First-principles data

gas-phase dissociative ionization e⁻ + MoCpMe(CO)3 → MoMe(CO)3 + Cp⁺ + 2 e⁻ by PBE0-D3(BJ)//ωB97X-D3(BJ) (remark: not checked against measurements) -> thermodynamic energy threshold E$_{thr}$ at 0 K 12.27 eV
electron-induced dipolar dissociation of gaseous AsF$_{5}$ into F⁻ and AsF$_{4}$⁺ by CCSD(T)//ωB97X-D3(BJ) (remark: not checked against measurements) -> thermodynamic energy threshold E$_{thr}$ at 0 K 10.38 eV
gas-phase SiCl$_{3}$⁺ production via e⁻ + Si(CF$_{3}$)Cl$_{3}$ → SiCl$_{3}$⁺ + CF$_{3}$ + 2e⁻ by ωB97M-V//ωB97X-D3(BJ) (remark: not checked against measurements) -> thermodynamic energy threshold E$_{thr}$ at 0 K 11.47 eV
gas-phase ion-pair formation e⁻ + Ir(OMe) → Ir⁻ + OCH3⁺ (rearranged) + e⁻ by CCSD(T)//ωB97X-D3(BJ) (remark: not checked against measurements) -> thermodynamic energy threshold E$_{thr}$ at 0 K 8.39 eV
gas-phase dissociative ionization e⁻ + MoCp(allyl)(CO) → Mo(allyl)(CO) + Cp⁺ + 2 e⁻ by ωB97M-V//ωB97X-D3(BJ) (remark: not checked against measurements; a ground state's spin is unsure) -> thermodynamic energy threshold E$_{thr}$ at 0 K 12.94 eV
the gas-phase ion-pair formation e⁻ + Al(O2CH) → Al⁺ + O2CH⁻ + e⁻ by CCSD(T)//ωB97X-D3(BJ) (remark: not checked against measurements) -> thermodynamic energy threshold E$_{thr}$ at 0 K 7.90 eV
electron-impact cracking of MoO$_{2}$Br gas to MoOBr⁺ + O + 2e⁻ by PBE0-D3(BJ)//ωB97X-D3(BJ) (remark: not checked against measurements) -> thermodynamic energy threshold E$_{thr}$ at 0 K 14.23 eV
electron-induced dipolar dissociation of gaseous C$_{2}$F$_{5}$I into I⁻ and C$_{2}$F$_{5}$⁺, parent molecule: pentafluoroiodoethane by PBE0-D3(BJ)//ωB97X-D3(BJ) (remark: not checked against measurements) -> thermodynamic energy threshold E$_{thr}$ at 0 K 8.47 eV
the gas-phase dissociative ionization e⁻ + CHFCl → CHF + Cl⁺ + 2 e⁻ by B2GP-PLYP-D3(BJ)//ωB97X-D3(BJ) (remark: not checked against measurements) -> thermodynamic energy threshold E$_{thr}$ at 0 K 16.38 eV
gas-phase dissociative ionization e⁻ + MoO2Et → MoO2⁺ + C2H5 + 2 e⁻ by ωB97M-V//ωB97X-D3(BJ) (remark: not checked against measurements) -> thermodynamic energy threshold E$_{thr}$ at 0 K 11.73 eV
gas-phase ion-pair formation e⁻ + GaMe(hfac) → GaMe⁺ + hfac⁻ + e⁻, hfac: hexafluoroacetylacetonato by r²SCAN-D4//ωB97X-D3(BJ) (remark: not checked against measurements) -> thermodynamic energy threshold E$_{thr}$ at 0 K 7.21 eV
loss of Cl⁻ from SbHCl$_{2}$ on gas-phase electron attachment to leave neutral SbHCl by B2GP-PLYP-D3(BJ)//ωB97X-D3(BJ) (remark: not checked against measurements) -> thermodynamic energy threshold E$_{thr}$ at 0 K -0.26 eV
LaCl$_{2}$(C$_{2}$H$_{4}$)⁻ + Cl dissociation channel of electron attachment to an isolated LaCl$_{3}$(C$_{2}$H$_{4}$) molecule by PBE0-D3(BJ)//ωB97X-D3(BJ) (remark: not checked against measurements) -> thermodynamic energy threshold E$_{thr}$ at 0 K 2.99 eV
electron-impact cracking of GeOCl$_{2}$ gas to GeCl$_{2}$⁺ + O + 2e⁻ by CCSD(T)//ωB97X-D3(BJ) (remark: not checked against measurements) -> thermodynamic energy threshold E$_{thr}$ at 0 K 13.59 eV
the gas-phase dissociative ionization e⁻ + BCl3(AsH3) → BCl2(AsH3) + Cl⁺ + 2 e⁻ by PBE0-D3(BJ)//ωB97X-D3(BJ) (remark: not checked against measurements) -> thermodynamic energy threshold E$_{thr}$ at 0 K 17.48 eV
the gas-phase dissociative ionization e⁻ + Ga(MeCp)Me2 → GaMe2⁺ + MeCp + 2 e⁻ by B2GP-PLYP-D3(BJ)//ωB97X-D3(BJ) (remark: not checked against measurements) -> thermodynamic energy threshold E$_{thr}$ at 0 K 8.88 eV